Calculated properties

| Crystal | Space group | System | measured | Method | Result |
|---|---|---|---|---|---|
| MgZn₂Te₃ | Imm2 | bismuth-for-zinc substitution (Bi_Zn), 1 in every 10 substituted | - | DFT (PBEsol) | lattice constant a 4.410 Å; lattice constant b 13.29 Å; lattice constant c 6.255 Å; mean distance from the doped site to its 4 nearest neighbours 3.094 Å; change in volume per atom 3.043 % |
| TiS2 | Pca21 | - | TiS2 (P-3m1): density 3.22 g/cm³ (approximate) | DFT (PBE) | lattice constant a 6.080 Å; lattice constant b 5.883 Å; lattice constant c 5.879 Å; density 3.537 g/cm³; mean distance to the nearest neighbour 2.374 Å; shortest distance between two atoms 2.313 Å |
| ScS | R3̄m | biaxially strained by +3% in the (111) plane | - | DFT (PBE) | lattice constant a 3.803 Å; lattice constant c 8.771 Å |
| Pt3NiAl4 | R3 | Zn substituting for Ni, 1 in 4 | - | DFT (PBEsol) | lattice constant a 6.824 Å; lattice constant c 8.366 Å; mean distance from the doped site to its 7 nearest neighbours 2.687 Å; change in volume per atom 1.177 % |
| ScGe2SbTe5 | P3m1 | Tl substituting for Ge (site 1 of 2), 25% Tl | - | rev-vdW-DF2 | lattice constant a 4.200 Å; lattice constant c 17.61 Å; mean distance from the doped site to its 6 nearest neighbours 3.359 Å; change in volume per atom 2.538 % |
| CdHgTe2 | R3m | - | - | DFT (PBEsol) | lattice constant a 4.603 Å; lattice constant c 22.50 Å; density 6.855 g/cm³; mean distance to the nearest neighbour 2.815 Å; shortest distance between two atoms 2.813 Å |
| TiTaAl₂ | Cmmm | molybdenum-for-tantalum substitution (Mo_Ta), 1 in every 9 substituted | - | DFT (PBEsol) | lattice constant a 5.582 Å; lattice constant b 8.166 Å; lattice constant c 2.798 Å; mean distance from the doped site to its 12 nearest neighbours 2.808 Å; change in volume per atom -0.584 % |
| InGaZnO4 | R3m | F substituting for O (next to 3 In and 1 Zn), 1 in 16 | - | DFT (PBE) | lattice constant a 3.382 Å; lattice constant c 26.31 Å; mean distance from the doped site to its 4 nearest neighbours 2.325 Å; change in volume per atom 2.350 % |
| MgZrInC | P-6m2 | O substituting for C, 1 in 8 | - | DFT (r2SCAN) | lattice constant a 3.372 Å; lattice constant c 14.79 Å; mean distance from the doped site to its 6 nearest neighbours 2.342 Å; change in volume per atom -1.018 % |
| Al2AsSb | P-4m2 | Sn substituting for Sb, 25% Sn | - | DFT (PBEsol) | lattice constant a 4.140 Å; lattice constant c 6.075 Å; mean distance from the doped site to its 4 nearest neighbours 2.629 Å; change in volume per atom 0.093 % |
| rock salt ZrN | Fm3̄m | tungsten-for-zirconium substitution (W_Zr), 1 in every 16 substituted | - | DFT (PBEsol) | lattice constant a 4.537 Å; mean distance from the doped site to its 6 nearest neighbours 2.253 Å; change in volume per atom -1.175 % |
| rock salt LaSe | Fm3̄m | - | a = 6.066 Å (NaCl type) | DFT (LDA) | lattice constant a 5.983 Å |
| rock salt SnP | - | - | a = 5.536 Å (NaCl type), density 5.86 g/cm³ (NaCl type, high-pressure phase quenched to ambient, powder X-ray diffraction) | DFT (PBE) | lattice constant a 5.589 Å; density 5.695 g/cm³; mean distance to the nearest neighbour 2.795 Å; shortest distance between two atoms 2.795 Å |
| Co2HfSi2 | I4/mmm | Zr substituting for Hf, under -1.5% of biaxial strain in the (001) plane (on the ordered crystal's own axes), 1 in 5 | - | DFT (PBE) | lattice constant a 3.680 Å; lattice constant c 9.717 Å; mean distance from the doped site to its 16 nearest neighbours 2.953 Å; change in volume per atom 0.171 % |
| CaSc₂CO₂ | I4/mmm | - | - | DFT (PBE) | lattice constant a 3.910 Å; lattice constant c 11.92 Å |
| SiGe | P3m1 | - | - | DFT (PBEsol) | lattice constant a 3.922 Å; lattice constant c 9.587 Å |
| NiAs-type MgS | P6₃/mmc | manganese-for-magnesium substitution (Mn_Mg), 1 in every 18 substituted | - | DFT (PBEsol) | lattice constant a 3.624 Å; lattice constant c 6.119 Å; mean distance from the doped site to its 6 nearest neighbours 2.577 Å; change in volume per atom -0.267 % |
| InGa₃N₄ | P3m1 | tin-for-gallium substitution (Sn_Ga) (site 3 of 3), dopant: Sn, 8.33% | - | DFT (r2SCAN) | lattice constant a 3.300 Å; lattice constant c 10.85 Å; mean distance from the doped site to its 4 nearest neighbours 2.092 Å; change in volume per atom 2.787 % |
| ZrSSe | P3m1 | arsenic-for-selenium substitution (As_Se), 1 in every 9 substituted | - | PBE+D3(BJ) | lattice constant a 3.677 Å; lattice constant c 5.832 Å; mean distance from the doped site to its 3 nearest neighbours 2.695 Å; change in volume per atom -1.447 % |
| PdAu | R3̄m | biaxial ε_∥ = +0.8% in (0001) ∥ {111}_cubic | - | DFT (PBEsol) | lattice constant a 2.840 Å; lattice constant c 13.61 Å |
| CaH₂O₂ | - | free-standing 2D crystal | - | DFT (PBE) | lattice constant a 3.630 Å; height between the outermost atoms 4.217 Å |
| MgZnGe₂O₆ | R3 | gold-for-zinc substitution (Au_Zn), 1 in every 4 substituted | - | DFT (PBEsol) | lattice constant a 4.996 Å; lattice constant c 13.99 Å; mean distance from the doped site to its 3 nearest neighbours 2.154 Å; change in volume per atom 2.222 % |
| HfTi3O8 | C222 | - | - | DFT (PBEsol) | lattice constant a 5.397 Å; lattice constant b 9.840 Å; lattice constant c 5.403 Å |
| PdNiSi | P31m | Ga substituting for Si (next to 3 Ni and 6 Pd), 1 in 9 | - | DFT (LDA) | lattice constant a 6.038 Å; lattice constant c 3.439 Å; mean distance from the doped site to its 9 nearest neighbours 2.495 Å; change in volume per atom 0.617 % |
| rhombohedral CrCl3 | R-3 | - | a = 6 Å (FeCl3 type) | r²SCAN+rVV10 | lattice constant a 5.950 Å; lattice constant c 17.15 Å |
| Mg₂SnSiN₄ | I4̄ | bismuth-for-magnesium substitution (Bi_Mg) (site 1 of 2), 1 in every 8 substituted | - | DFT (PBEsol) | lattice constant a 4.818 Å; lattice constant c 8.731 Å; mean distance from the doped site to its 4 nearest neighbours 2.366 Å; change in volume per atom 3.793 % |
| Ta | Im-3m | Mn substituting for Ta, 12.5% Mn | - | DFT (PBE) | lattice constant a 3.260 Å; mean distance from the doped site to its 8 nearest neighbours 2.823 Å; change in volume per atom -4.952 % |
| Y₂SSe₂ | P6̄m2 | - | - | DFT (PBE) | lattice constant a 4.370 Å; lattice constant c 9.052 Å; density 4.079 g/cm³; mean distance to the nearest neighbour 2.771 Å; shortest distance between two atoms 2.523 Å |
| MoSSe | P6̄m2 | antimony-for-sulfur substitution (Sb_S), 1 in every 8 substituted | - | PBE+D3(BJ) | lattice constant a 3.238 Å; lattice constant c 12.31 Å; mean distance from the doped site to its 3 nearest neighbours 2.716 Å; change in volume per atom 1.091 % |
| NiCuAl₂ | P4/mmm | - | - | DFT (PBEsol) | lattice constant a 2.891 Å; lattice constant c 5.875 Å; density 5.960 g/cm³; mean distance to the nearest neighbour 2.498 Å; shortest distance between two atoms 2.479 Å |
| TiPt₃SSe₇ | Pm | chlorine-for-selenium substitution (Cl_Se) (site 2 of 7), 1 in every 14 substituted | - | r²SCAN+D3(BJ) | lattice constant a 6.182 Å; lattice constant b 3.645 Å; lattice constant c 11.40 Å; mean distance from the doped site to its 3 nearest neighbours 2.544 Å; change in volume per atom -0.471 % |
| W₂Te₃S | Cm | - | - | r²SCAN+rVV10 | lattice constant a 11.92 Å; lattice constant b 6.873 Å; lattice constant c 8.145 Å; density 8.829 g/cm³; mean distance to the nearest neighbour 2.564 Å; β of the conventional cell 118.1 ° |